DFT results

crystal	case	theory	remark	work function [eV]
WMo2ReSe8	atomically thin sheet, on the lattice of WMo2ReS8	PBEsol	-	3.96
TiSnSSe3	sheet, +1% uniaxial strain along a shortest lattice vector	LDA	-	5.88
HfSnSe4	atomically thin sheet	PBEsol	-	5.80
VSe2	atomically thin sheet	PBE	-	5.00
C	sheet	LDA	doubtful	4.48
TaS2	sheet	LDA	-	5.26
MnTe	atomically thin sheet	HSE03	not the ground state; doubtful: this k-mesh is coarse for a metal	4.52
TaMoS4	sheet, on the lattice of TaMoSe4	PBEsol	-	6.09
AlGa2Sb3Te9	sheet	PBE	doubtful	5.01
ZrVS4	sheet	PBEsol	-	5.77
CuGaAsCl	atomically thin sheet	PBE	doubtful	4.56
MoReS4	atomically thin sheet	PBE	-	4.50
WTiS2Te2	atomically thin sheet	r2SCAN	doubtful	4.86
TaWSe4	sheet	rSCAN	-	5.50
NiO	atomically thin sheet	PBEsol	-	4.95
FeBr2	atomically thin sheet, +2% biaxial strain in its plane	PBEsol	-	5.19